Calculated properties

We ran PBEsol on a sheet of Pb3GeSSe2Te (-0.75% uniaxial strain along a shortest lattice vector) and found that its average electron effective mass is 0.14 m_e.
When ordered SrHf0.5Ti0.5O3 (Fm-3m, cubic) (+1.6% equibiaxial strain in (111)) is calculated with PBE, the average electron effective mass is 0.65 m_e.
We ran PBE on Zr3N4 (I-43d, cubic) and found that its average electron effective mass is 0.59 m_e.
When In2AsAlN4 (Pm, monoclinic) is calculated with PBE (remark: doubtful: the gap is so narrow that the bands may be inverted), the average electron effective mass is 0.33 m_e.
We ran PBE+D3(BJ) on ordered AlP0.875Sb0.125 (Cm, monoclinic) (remark: doubtful) and found that its average electron effective mass is 0.34 m_e.
When GeSi2O6 (C2, monoclinic) (+2.4% uniaxial deformation along [001], cell otherwise fixed) is calculated with PBEsol, the average electron effective mass is 0.53 m_e.
We ran PBE on InScO3 (P3m1, trigonal) and found that its average electron effective mass is 0.33 m_e.
We ran LDA on a sheet of HfZrSeS3O2 (-1% biaxial strain in its plane) and found that its average electron effective mass is 0.76 m_e.
When LaBiSc2O6 (R32, rhombohedral) (keeping the LaBiAl2O6 lattice) is calculated with PBEsol, the average electron effective mass is 0.43 m_e.
We ran LDA on NaScF4 (P-6, hexagonal) and found that its average electron effective mass is 8.07 m_e.
When CaAl2ZrO6 (P4/mmm) is calculated with PBE, the average electron effective mass is 0.61 m_e.
We ran PBE+D3(BJ) on ordered Cd0.5Hg0.5ClBr (P21/m, monoclinic) and found that its average electron effective mass is 0.35 m_e.
When ZrTi3O8 (Cm) (+2.4% biaxial strain in the (100) plane, other dimensions held) is calculated with GFN1-xTB (tight binding) (remark: doubtful), the average electron effective mass is 3.64 m_e.
When Ba2ZrTiO6 (Pmm2) (-2.25% biaxial strain in the (001) plane, other dimensions held) is calculated with PBE, the average electron effective mass is 0.73 m_e.
We ran GFN1-xTB (tight binding) on GeTi3O8 (P312, trigonal) (under uniaxial strain of -1.5% in the [0001] direction) and found that its average electron effective mass is 2.29 m_e.
When ZnLa2O4 (I4/mmm, tetragonal) (under +1.12% shear between [110] and [001]) is calculated with PBEsol, the average electron effective mass is 0.57 m_e.